Compound; Space group; System; expt.; Method; Remark; Result
monoclinic HfWO5; No. 6; neutral O monovacancy (V_O) (site 4 of 5), periodic cell with 28 atoms; -; DFT (PBE); -; density of states within about 0.4 eV of the Fermi level 0.174 states/eV per atom
monoclinic ordered Ge0.4Si0.6(001); No. 12; H-capped slab of thickness 5.3 Å; -; DFT-LDA; doubtful: it includes the strain energy of another functional's geometry; surface energy relative to the bulk and H2 molecules 0.076 J/m²
SnSi4GeC6; Cm; -; -; DFT (PBEsol); -; volume 11.5 Å³/atom
tetragonal SrPd2Ge2; No. 139; Au replacing Pd (Au_Pd), 1/10 substitution; -; DFT (PBEsol); -; density of states within about 0.4 eV of the Fermi level 0.519 states/eV per atom
Co3NiSi8; Pm-3m; neutral Si vacancy, 24-atom cell, from the pure elements; -; DFT (PBEsol); -; formation energy 2.72 eV
cubic BaTaO3; No. 221; -; -; DFT-LDA; -; volume 13.2 Å³/atom
trigonal CrGeTe2(10-10); No. 164; 7.2 Å thick; -; DFT-LDA; -; "density of states within about 0.2 eV of the Fermi level 0.319 states/eV per atom; spin polarisation near the Fermi level 69.51 %; largest spin moment on one atom 4.072 μB"
monoclinic GaAlIn2O6; No. 6; -; -; PBE+D3(BJ); -; computed band gap 1.36 eV
PtNiGeSi; Pmc21; -; -; PW91; -; density of states within about 0.2 eV of the Fermi level 0.254 states/eV per atom
vacancy-ordered double perovskite Cs2SnCl6(110); -; 11.0 Å thick; -; vdW-DF-cx; doubtful: it includes the strain energy of another functional's geometry; surface energy 0.23 J/m2
In2BP2As; I-4m2; (100) surface, 5.7 Å film; -; DFT (PBEsol); -; "mean distance to the nearest neighbour 2.289 Å; distance between the film's outermost nuclei 4.834 Å; shortest distance between two atoms 1.927 Å"
Hf2TiGeO8; P2; -; -; PBE0; doubtful: it includes the strain energy of another functional's geometry; energy of mixing from HfTiO4 and HfGeO4 in the P2/c structure -2.903 meV/atom
NiFe; P-6m2; (11-20) surface, 3.7 Å film; -; DFT (PBEsol); -; work function 4.40 eV
trigonal ordered Ge0.25Si0.75C; No. 156; neutral Ge monovacancy (V_Ge), periodic cell with 32 atoms; -; DFT (PBEsol); -; "computed widest gap near the Fermi level 0.605 eV; computed gap between filled and empty levels 0.000 eV"
MnP-type NiSi; No. 62; As replacing Si (As_Si), doped with 25% arsenic; -; DFT (PBEsol); -; "lattice constant a 5.126 Å; lattice constant b 3.406 Å; lattice constant c 5.630 Å; mean distance from the doped site to its 8 nearest neighbours 2.477 Å; change in volume per atom 4.045 %"
Ge3Si; P3m1; (11-20) surface, 11.9 Å film, hydrogen-capped; -; HSE06 hybrid DFT; -; computed smallest direct gap 1.796 eV
cristobalite-type GeO2(100); No. 92; 9.9 Å thick; -; PET-MAD-S 1.6+D3(BJ) (machine-learned potential); -; surface energy 0.64 J/m2
rhombohedral ordered Sn0.2Ge0.2Si0.6; No. 160; In replacing Sn (In_Sn) (site 2 of 2), 1/6 substitution; -; r2SCAN+rVV10+SOC; -; density of states within about 0.4 eV of the Fermi level 0.078 states/eV per atom
rock-salt NaH(001); -; 21.5 Å thick; -; r2SCAN meta-GGA; -; electron affinity 0.59 eV
wurtzite InSb(10-10); -; 16.2 Å thick; InSb (phase not stated): electron affinity = 4.59 eV (77 K); DFT (PBE); -; electron affinity 4.21 eV
VCoSi; F-43m; -; -; SevenNet-l3i5 (machine-learned potential); -; formation energy -0.43 eV/atom
rhombohedral ordered Ga0.75Al0.25As(11-20); No. 160; 6.0 Å thick; -; DFT (PBEsol); -; electron affinity 4.94 eV
orthorhombic NbTi(100); No. 65; 4.8 Å thick; -; rev-vdW-DF2; -; computed band gap 0.00 eV
tetragonal WGeSi(100); No. 129; 6.5 Å thick; -; PET-MAD-S 1.6 (machine-learned potential); -; surface energy 2.41 J/m2
rhombohedral Al2S3(10-10); No. 167; 5.2 Å thick; -; PW91; -; electron affinity 3.73 eV
rock-salt HfN; -; -; Debye temperature = 291 K (NaCl type, 298 K, diffraction, X-ray Debye-Waller factors); PET-OMat-S (machine-learned potential); -; "longitudinal speed of sound in a polycrystal 5.628 km/s; transverse speed of sound in a polycrystal 3.138 km/s; elastic Debye temperature 458.8 K"
monoclinic BaTiO3; No. 6; neutral interstitial O (O_i), -1% biaxial (001) strain, 30-atom supercell, elemental reference states; -; DFT-LDA; doubtful: it includes the strain energy of another functional's geometry; formation energy 1.11 eV
trigonal InGaNAs; No. 156; -; -; SevenNet-0 (machine-learned potential); -; volume 19.8 Å³/atom
B19 TiPt; Pmma; -; -; r2SCAN meta-GGA; -; "density of states within about 0.2 eV of the Fermi level 0.837 states/eV per atom; mean Fermi velocity 3.803 10⁵ m/s"
SnGe2; P3m1; neutral F interstitial, 24-atom cell; -; DFT (PBEsol); -; density of states within about 0.4 eV of the Fermi level 0.136 states/eV per atom
NbWSSe3; P3m1; I substituting for Se (site 1 of 3), 1 in 12; -; PBE+D3(BJ); -; density of states within about 0.4 eV of the Fermi level 0.320 states/eV per atom
trigonal PbSi2(11-20); No. 156; 6.3 Å thick; -; RPBE; doubtful; work function 4.34 eV